{"compound": "ScAl3Se4Te2", "space_group": "C2", "method": "HSE06 hybrid DFT", "formation energy per atom [eV atom⁻¹]": -0.92}
{"compound": "TiPd3", "space_group": "I4/mmm, no. 139", "system": "(100)-oriented surface, t_film = 9.7 Å", "method": "EAM (force field)", "surface formation energy [J/m^2]": 1.56}
{"compound": "Ru3CoAl4", "space_group": "P4/mmm, no. 123", "system": "Ni substitutional on Co (NiCo), sublattice concentration 1/4", "method": "HSE06 hybrid DFT", "substitution energy E_sub [eV]": -0.86}
{"compound": "Y2PdGa2", "space_group": "C2/m, no. 12", "system": "(010)-oriented surface, t_film = 8.6 Å", "method": "DFT (PBEsol)", "density of states within about 0.2 eV of the Fermi energy [states/eV per atom]": 0.873}